Calculations on a neutral B vacancy (site 2 of 2) in FeNiB2 [P21/m] (32-atom cell, from the pure elements) with SevenNet-0 (machine-learned potential) yield a formation enthalpy of 0.6 eV. With PBEsol, we obtain for a neutral C vacancy in CSi3 [P-4m2] (32-atom cell, C-rich) a formation enthalpy of 0.9 eV. With vdW-DF-C09, we obtain for a neutral Ta vacancy in TaWAl6 [P4/mmm] (32-atom cell, from the pure elements) (remark: doubtful: it includes the strain energy of another functional's geometry) a formation enthalpy of 1.7 eV. With PBE, we obtain for a V(Se)^{0} center (site 2 of 3) in W2SSe3 [P3m1] (24-atom simulation cell, with respect to the elemental phases) (remark: doubtful: it includes the strain energy of another functional's geometry) a formation enthalpy of 2.6 eV.